Calculated properties

At the DFT (r2SCAN) level, the (100) surface of Cd4HgSeTe4 (Imm2) (film thickness 9.1 Å) shows an electron affinity of 3.97 eV.
According to DFT (r2SCAN), Ti2CoNi2Si4 (P3m1) has an a-axis length of 3.854 Å, a cell parameter along the c axis of 9.608 Å, a crystallographic density D_x of 5.164 g/cm3, a mean distance to the closest neighbouring atom of 2.351 Å and a separation of the closest pair of atoms of 2.319 Å.
According to r²SCAN+D3(BJ)-ATM, S substituting for N in SrTaNO2 (I4cm) (1 in 8) has a substitution energy E_sub of 0.39 eV.
According to hybrid DFT (HSE06), Pd4AgO8 (C2/m) has a calculated band-gap energy of 0.00 eV.